When the reaction [C6H5N]H* + AlEt3 → [C6H5N]AlEt2* + C2H6 (AlEt3 = triethylaluminium) at a full inhibitor layer of aniline (bound by aniline → C6H6N* + ½ H2; 2.6 per nm²) on bare Mo(110) slab (1.54 nm² supercell) is calculated with r2SCAN+rVV10, the transition-state Bader charge of the reacting N atom is -1.47 e, the transition-state Bader charge of the reacting H atom is 0.30 e, the transition-state Bader charge of the reacting Al atom is 2.39 e and the transition-state Bader charge of the reacting C atom is -0.49 e.

We ran r2SCAN+rVV10 on the reaction N-H* + Ru(cymene)(chd) → N-Ru(cymene)(chd·H)* (Ru(cymene)(chd) = (1,3-cyclohexadiene)(p-cymene)ruthenium) at a full inhibitor layer of acetic acid (bound by AcOH + NH2* → C2H3O2* + NH3; 4.3 per nm²) on amorphous Si3N4 with 4.3 NH2 and 4.3 NH per nm² (1.16 nm² cell) (remark: a spectator ligand has slipped on or left its metal; one patch of a glass that a learned potential made; the slab has a lower form) and found that its transition-state Bader charge of the reacting N atom is -2.04 e, its transition-state Bader charge of the reacting H atom is 0.22 e, its transition-state Bader charge of the reacting Ru atom is 0.64 e and its transition-state Bader charge of the reacting C atom is -0.12 e.

When the reaction Al(CH3)3(g) → Al(CH3)2* + CH3* (dissociative adsorption; Al(CH3)2 goes to the N rest atom and CH3 to the Ga adatom) at an adatom and the nearest rest atom (bare Ga and bare N) on clean GaN(000-1) surface with gallium adatoms in a (2×2) arrangement (1.05 nm² surface cell) is calculated with r2SCAN+rVV10, the transition-state Bader charge of the reacting N atom is -1.85 e, the transition-state Bader charge of the reacting Ga atom is 1.50 e, the transition-state Bader charge of the reacting Al atom is 2.42 e and the transition-state Bader charge of the reacting C atom is -0.73 e.

When the reaction [C4H12NSi]* + Ru(acac)2(CO)2 → [C4H12NSi]Ru(acac)2(CO)* + CO (Ru(acac)2(CO)2 = bis(acetylacetonato)dicarbonylruthenium) at a full inhibitor layer of bis(dimethylamino)dimethylsilane (bound by SiMe2(NMe2)2 + H* → SiC4H12N* + C2H7N; 2.1 per nm²) on amorphous SiO2 with 4.1 OH per 100 Å² of surface (1.45 nm² supercell) is calculated with r2SCAN+rVV10 (remark: one patch of a glass that a learned potential made; the slab has a lower form), the transition-state Bader charge of the reacting N atom is -1.40 e, the transition-state Bader charge of the reacting Ru atom is 1.32 e and the transition-state Bader charge of the reacting C atom is 1.20 e.